SiHCH3(a) → CH3(a) + SiH(a), Ti5Si3(0001), Si/Ti termination / harmonic transition-state theory on RPBE//rev-vdW-DF2 (remark: the program warned about an electronic state; the barrier may be too low, as DFT didn't follow the whole path) / log10 of the forward rate constant in s⁻¹ at 200 °C: 2.9 / log10 of the forward rate constant in s⁻¹ at 300 °C: 4.8 / log10 of the forward rate constant in s⁻¹ at 400 °C: 6.2 / lg(k_rev/s⁻¹) at 300 °C, site-normalised, unit coverages: 2.4
surface step Al(C2H5)3(ads) → Al(C2H5)2(ads) + C2H5(ads) on Al/Ir-terminated IrAl(110) with a preadsorbed C2H5 coverage of 3.9 nm⁻², in-plane cell area 1.02 nm² / harmonic transition-state theory on rev-vdW-DF2 (remark: this method missed its lab check on clean surfaces' barriers; an adsorbed state may be short-lived; it may split as it lands; may be too fast, as any rise to the separated fragments isn't counted) / log10 of the forward rate constant in s⁻¹ at 200 °C: 9.6 / log10 of the forward rate constant in s⁻¹ at 300 °C: 10.1 / log10 of the forward rate constant in s⁻¹ at 400 °C: 10.4
the reaction SiOC(CH3)(CHC(CH3)(O))* → acac* + Si* on Co/Si-terminated CoSi2(110), acac: acetylacetonate / harmonic transition-state theory on r²SCAN+rVV10//rev-vdW-DF2 (remark: the same calculation in rev-vdW-DF2 missed its lab check on barriers) / log10 of the forward rate constant in s⁻¹ at 200 °C: 6.2 / log10 of the forward rate constant in s⁻¹ at 300 °C: 7.2 / log10 of the forward rate constant in s⁻¹ at 400 °C: 7.9 / lg(k_rev/s⁻¹) at 300 °C, site-normalised, unit coverages: 6.0
elementary step RhCl(CO)2* → Cl* + Rh(CO)2* on an Si-terminated MnP-type RhSi(011) slab (lattice setting b < a < c) carrying 12.6 preadsorbed Si per nm², in-plane cell area 1.58 nm² / harmonic transition-state theory on RPBE//rev-vdW-DF2 (remark: the surface itself rearranges; an adsorbed state may be short-lived; it may split as it lands; the saddle has no imaginary mode on a rigid slab; the search may have missed a lower arrangement of the layer; the saddle is mainly another motion than the bond's breaking; may be too fast, as any rise to the separated fragments isn't counted) / log10 of the forward rate constant in s⁻¹ at 200 °C: 11.2 / log10 of the forward rate constant in s⁻¹ at 300 °C: 11.4 / log10 of the forward rate constant in s⁻¹ at 400 °C: 11.6
reaction Mo(N(CH3)2)4* → Mo(N(CH3)2)3* + N(CH3)2* on Si-terminated tetragonal MoSi2(112) precovered with 4.8 CH3 per nm², in-plane cell area 1.65 nm² / harmonic transition-state theory on r²SCAN+rVV10//rev-vdW-DF2 (remark: the same calculation in rev-vdW-DF2 missed its lab check on clean surfaces' barriers; the surface itself rearranges; the layer rearranges into a higher form than its reference, and a lower one may exist; DFT didn't follow the whole path; may be too fast, as any rise to the separated fragments isn't counted) / log10 of the forward rate constant in s⁻¹ at 200 °C: -16.5 / log10 of the forward rate constant in s⁻¹ at 300 °C: -12.0 / log10 of the forward rate constant in s⁻¹ at 400 °C: -8.9 / decadic logarithm of the reactive sticking coefficient at 300 °C in the absence of blocking by the layer: -24.0
the reaction Ru(acac)2(CO)2* + O* → Ru(CH3C(O)CHC(CH2)O)(acac)(CO)2* + OH* on Ru(0001) precovered with 7.5 O per nm², 1.59 nm² cell, acac: acetylacetonate / harmonic transition-state theory on RPBE//rev-vdW-DF2 (remark: may be too fast, as any rise to the separated fragments isn't counted) / log10 of the forward reaction rate per site in s⁻¹ at unit coverages and 200 °C: 0.7 / log10 of the forward reaction rate per site in s⁻¹ at unit coverages and 300 °C: 2.8 / log10 of the forward reaction rate per site in s⁻¹ at unit coverages and 400 °C: 4.3
decomposition of adsorbed Ni(CH3CH(CH3)NCHCHNC(CH3)CH3) to an adsorbed Ni atom and adsorbed CH3CH(CH3)NCHCHNC(CH3)CH3 on the Al-terminated (10-11) surface of Ni2Al3 / harmonic transition-state theory on rev-vdW-DF2 (remark: this method missed its lab check on barriers) / log10 of the forward rate constant in s⁻¹ at 200 °C: 7.4 / log10 of the forward rate constant in s⁻¹ at 300 °C: 8.3 / log10 of the forward rate constant in s⁻¹ at 400 °C: 9.0 / lg(k_rev/s⁻¹) at 300 °C, site-normalised, unit coverages: 4.4
the reaction CH2CCHNH* → CH2CCHN* + H* on Al/Cu-terminated θ-CuAl2(101) / harmonic transition-state theory on r²SCAN+rVV10//rev-vdW-DF2 (remark: the same calculation in rev-vdW-DF2 missed its lab check on barriers) / log10 of the forward rate constant in s⁻¹ at 200 °C: -5.9 / log10 of the forward rate constant in s⁻¹ at 300 °C: -2.6 / log10 of the forward rate constant in s⁻¹ at 400 °C: -0.2
the reaction (CH3)2NNH2* → CH3N(CH2)NH2* + H* on Mo(110) precovered with 5.3 Br per nm², 1.12 nm² cell / harmonic transition-state theory on rev-vdW-DF2 (remark: this method missed its lab check on clean surfaces' barriers; may be too fast, as any rise to the separated fragments isn't counted) / log10 of the forward rate constant in s⁻¹ at 200 °C: 8.7 / log10 of the forward rate constant in s⁻¹ at 300 °C: 9.4 / log10 of the forward rate constant in s⁻¹ at 400 °C: 9.9
CH3OH(a) → CH2OH(a) + H(a) on HfN(100)-Hf/N / harmonic transition-state theory on r²SCAN+rVV10//rev-vdW-DF2 (remark: the same calculation in rev-vdW-DF2 missed its lab check on barriers) / log10 of the forward rate constant in s⁻¹ at 200 °C: -1.7 / log10 of the forward rate constant in s⁻¹ at 300 °C: 0.7 / log10 of the forward rate constant in s⁻¹ at 400 °C: 2.4 / lg(k_rev/s⁻¹) at 300 °C, site-normalised, unit coverages: -4.9 / reactive sticking coefficient at 300 °C (log10): -6.8
reaction Ir(EtCp)(CO)2* → Ir(CO)2* + (EtCp)* on Ir(111) precovered with 7.4 O per nm², in-plane cell area 1.61 nm² / harmonic transition-state theory on optB88-vdW//rev-vdW-DF2 (remark: the same calculation in rev-vdW-DF2 missed its lab check on clean surfaces' barriers; may be too fast, as any rise to the separated fragments isn't counted) / log10 of the forward rate constant in s⁻¹ at 200 °C: 9.7 / log10 of the forward rate constant in s⁻¹ at 300 °C: 10.4 / log10 of the forward rate constant in s⁻¹ at 400 °C: 10.9 / decadic logarithm of the reactive sticking coefficient at 300 °C in the absence of blocking by the layer: 0.0
reaction Ti(N(CH3)2)2Cl2* → Ti(N(CH3)2)2Cl* + Cl* on Al-terminated Al3Ti(110) precovered with 5.0 C2H5 per nm², in-plane cell area 1.4 nm² / harmonic transition-state theory on rev-vdW-DF2 (remark: this method missed its lab check on clean surfaces' barriers; only an estimate, as no saddle converged; may be too fast, as any rise to the separated fragments isn't counted) / log10 of the forward rate constant in s⁻¹ at 200 °C: 1.0 / log10 of the forward rate constant in s⁻¹ at 300 °C: 2.8 / log10 of the forward rate constant in s⁻¹ at 400 °C: 4.0 / decadic logarithm of the reactive sticking coefficient at 300 °C in the absence of blocking by the layer: -11.1
reaction Ni(CH2CHCH2)(Cp)* → Ni(CH2CHCH2)* + (Cp)* on Ni/Si-terminated NiSi(010) (axes b < a < c) / harmonic transition-state theory on optB88-vdW//rev-vdW-DF2 (remark: the same calculation in rev-vdW-DF2 missed its lab check on barriers) / log10 of the forward rate constant in s⁻¹ at 200 °C: 10.9 / lg(k_rev/s⁻¹) at 300 °C, site-normalised, unit coverages: -3.0
Al(N(CH3)2)F* → AlF* + N(CH3)2* on the Al-terminated NiAl(100) surface / harmonic transition-state theory on optB88-vdW//rev-vdW-DF2 (remark: the same calculation in rev-vdW-DF2 missed its lab check on barriers) / log10 of the forward rate constant in s⁻¹ at 200 °C: 5.2 / log10 of the forward rate constant in s⁻¹ at 300 °C: 6.7 / log10 of the forward rate constant in s⁻¹ at 400 °C: 7.7 / lg(k_rev/s⁻¹) at 300 °C, site-normalised, unit coverages: 5.2
the reaction CH3C(CH)CH3* → CH3C(C)CH3* + H* on Si-terminated Mo5Si3(110) / harmonic transition-state theory on rev-vdW-DF2 (remark: this method missed its lab check on barriers) / log10 of the forward rate constant in s⁻¹ at 200 °C: 7.2 / log10 of the forward rate constant in s⁻¹ at 300 °C: 8.4 / log10 of the forward rate constant in s⁻¹ at 400 °C: 9.2 / lg(k_rev/s⁻¹) at 300 °C, site-normalised, unit coverages: 4.8
reaction Mo(NH2)Cp2* + H* → Mo(NH2)(Cp)* + CpH* on Mo/N-terminated β-Mo2N(001) / harmonic transition-state theory on rev-vdW-DF2 (remark: this method missed its lab check on barriers; an adsorbate's ring lies on the surface, and has nearly left its metal; only an estimate, as no saddle converged) / log10 of the forward reaction rate per site in s⁻¹ at unit coverages and 200 °C: -9.3 / log10 of the forward reaction rate per site in s⁻¹ at unit coverages and 300 °C: -5.4 / log10 of the forward reaction rate per site in s⁻¹ at unit coverages and 400 °C: -2.7